## monoclinic HfO2, nitrogen–zirconium defect pair (N_O–Zr_Hf), q = -1, 4-fold coordinated O site, host O–Hf bond lengths 2.14–2.25 Å
r²SCAN results
remark: such values missed their lab check
O 1s EB(defective) − EB(pristine) in the initial-state picture for an atom 2.1 Å from the defect centre: -0.34 eV
initial-state O 1s core-level binding-energy shift relative to the perfect crystal, averaged over 2 atoms 2.2 Å from the defect center: -0.26 eV
O 1s BE(defective) − BE(pristine), initial state only, 2-atom mean for the lower-valued of 2 kinds of site at 3.0 Å from the defect centre: -0.26 eV
initial-state ΔEB(O 1s) w.r.t. perfect crystal (one atom at r = 3.0 Å from defect center, higher-valued of 2 site types at this r): -0.20 eV
O 1s EB(defective) − EB(pristine) in the initial-state picture for an atom 3.3 Å from the defect centre: -0.26 eV
initial-state O 1s core-level binding-energy shift relative to the perfect crystal, averaged over 2 atoms 3.5 Å from the defect center: -0.22 eV